Computed values

We ran r2SCAN+rVV10 on a free-standing (101) slab of polar orthorhombic (Pca21) Hf0.5Zr0.5O2 with 8 cation layers (polar axis c, Hf and Zr in alternate planes, with 1 × (O replaced by 2 F) on each face per 37 Å² cell) (remark: not checked against measurements; the bare film is only metastable; it may have no barrier to the lower form; only metastable) and found that its shift in bulk-based ionization potential from the bare-slab value (averaged over both surfaces) is 1.77 eV. We ran one-shot HSE06 on r2SCAN+rVV10 orbitals and geometries on a free-standing (010) slab of polar orthorhombic (Pca21) ZrO2 with 6 cation layers (polar axis c, with 2 HF taken up on each face per 27 Å² cell) (remark: not checked against measurements; the bare film is only metastable; sensitive to the arrangement of H) and found that its shift in bulk-based ionization potential from the bare-slab value (averaged over both surfaces) is 0.26 eV.